triclinic Mo₂OsTe₄ [P1̄, triclinic] by mBEEF => directionally averaged hole effective mass (harmonic mean) 0.502 m₀
Sn3S4Se2 [C2/m] by rev-vdW-DF2 => directionally averaged hole effective mass (harmonic mean) 1.549 m₀
spinel zinc gallate by DFT (PBEsol) => directionally averaged hole effective mass (harmonic mean) 1.621 m₀
triclinic Cs₂CeI₃Br₃ [P1, triclinic] by DFT (r2SCAN) (remark: doubtful) => directionally averaged hole effective mass (harmonic mean) 1.618 m₀
trigonal ZrSi₃S₈ [P3̄m1, trigonal] by r2SCAN+rVV10 (remark: doubtful) => directionally averaged hole effective mass (harmonic mean) 0.412 m₀
monoclinic RhPoBr [C2/m, monoclinic] by optB88-vdW => directionally averaged hole effective mass (harmonic mean) 0.763 m₀, G_Hill 16.44 GPa, E_Hill 42.32 GPa, polycrystalline Poisson's ratio ν (Hill average) 0.287
K4InBr5 [I4/m] by DFT (PBEsol) => directionally averaged hole effective mass (harmonic mean) 0.717 m₀, G_Hill 7.69 GPa, E_Hill 19.96 GPa, stiffness matrix element C11 34.11 GPa, stiffness matrix element C12 9.86 GPa
cubic FrCsTeCl₆ [F4̄3m, cubic] by MS2 => directionally averaged hole effective mass (harmonic mean) 2.559 m₀, formation energy referenced to the Fm3̄m phases of Fr₂TeCl₆ and Cs₂TeCl₆ 0.243 meV per atom
monoclinic CdHgZn₂Se₄ [Pm, monoclinic] by HSE12s (remark: doubtful) => directionally averaged hole effective mass (harmonic mean) 0.298 m₀
Cu2SiO3 [Cmc21] by GAM (remark: doubtful) => directionally averaged hole effective mass (harmonic mean) 3.021 m₀
triclinic HfZrSe₄I₄ [P1, triclinic] by r2SCAN+D3(BJ) => directionally averaged hole effective mass (harmonic mean) 1.071 m₀, formation energy referenced to the P1̄ phases of ZrSe₂I₂ and HfSe₂I₂ 0.149 meV per atom
monoclinic ScCuSeS [Cm, monoclinic] by r2SCAN+D3(BJ)-ATM => directionally averaged hole effective mass (harmonic mean) 0.415 m₀, maximum zone-centre vibrational frequency of the computational cell 352.2 1/cm, formation energy referenced to the P3m1 phases of ScCuSe₂ and ScCuS₂ 3.021 meV per atom
In2SeS4 [C2/m] by rev-vdW-DF2 => directionally averaged hole effective mass (harmonic mean) 1.274 m₀
Ru4Si3Ge3 [C222] by DFT (PBEsol) (remark: doubtful: the gap is so narrow that the bands may be inverted) => directionally averaged hole effective mass (harmonic mean) 0.291 m₀
melilite-type Sr₂CdGe₂OS₆ by DFT (r2SCAN) (remark: doubtful) => directionally averaged hole effective mass (harmonic mean) 1.344 m₀
triclinic ZnCd₅B₂P₂O₁₄ [P1, triclinic] by DFT (r2SCAN) (remark: doubtful) => directionally averaged hole effective mass (harmonic mean) 3.294 m₀
Zn5S4Te [I-4] by DFT (PBEsol) => directionally averaged hole effective mass (harmonic mean) 0.347 m₀, G_Hill 32.03 GPa, E_Hill 83.58 GPa, stiffness matrix element C11 106.8 GPa, stiffness matrix element C12 49.16 GPa
triclinic SbBO₃ [P1̄, triclinic] by r2SCAN+D3(BJ) => directionally averaged hole effective mass (harmonic mean) 1.414 m₀
triclinic Se₅S₃ [P1, triclinic] by rev-vdW-DF2 (remark: doubtful: the gap is so narrow that the bands may be inverted) => directionally averaged hole effective mass (harmonic mean) 0.275 m₀
monoclinic InSbS₃ [C2/m, monoclinic] by DFT-LDA => directionally averaged hole effective mass (harmonic mean) 0.795 m₀
SbSeCl [R-3m], sheet, 1 layer by r2SCAN+D4 => directionally averaged hole effective mass (harmonic mean) 0.958 m₀
monoclinic Sc₄Te₅Se [C2, monoclinic] by OFR2 => directionally averaged hole effective mass (harmonic mean) 0.221 m₀
RbPt2S3 [R-3m] by DFT (r2SCAN) => directionally averaged hole effective mass (harmonic mean) 1.238 m₀
orthorhombic Ba₆Au₃AsP₂ [Immm, orthorhombic] by SOGGA11 (remark: doubtful) => directionally averaged hole effective mass (harmonic mean) 0.228 m₀
trigonal BaMgAsH [P3m1, trigonal] by r2SCAN+D3(BJ) => directionally averaged hole effective mass (harmonic mean) 0.592 m₀
tetragonal Ga₂SiSe [I4̄2d, tetragonal] by hybrid DFT (HSE06) => directionally averaged hole effective mass (harmonic mean) 0.215 m₀
orthorhombic InSbSe₃ [Cmc2₁, orthorhombic] by DFT-LDA (remark: doubtful: the gap is so narrow that the bands may be inverted) => directionally averaged hole effective mass (harmonic mean) 0.411 m₀
orthorhombic sodium tin bromide (NaSnBr₃) [Cmc2₁, orthorhombic], 2D form, 1L by rVV10 => directionally averaged hole effective mass (harmonic mean) 1.014 m₀
monoclinic Mo₃S₃SeTe₂ [Cm, monoclinic], 2D form, 1L by r2SCAN+rVV10 => directionally averaged hole effective mass (harmonic mean) 0.834 m₀
SrCO3 [P21/m] by TASK => directionally averaged hole effective mass (harmonic mean) 2.180 m₀
trigonal Mg₂VI₆ [P3̄1m, trigonal] by r2SCAN+D3(BJ) (remark: doubtful) => directionally averaged hole effective mass (harmonic mean) 2.271 m₀
rhombohedral CsCrSe₂ [R3̄m, rhombohedral] by DFT (PBEsol) => directionally averaged hole effective mass (harmonic mean) 1.186 m₀, G_Hill 28.52 GPa, E_Hill 71.55 GPa, stiffness matrix element C11 89.27 GPa, stiffness matrix element C12 24.99 GPa, stiffness matrix element C13 29.31 GPa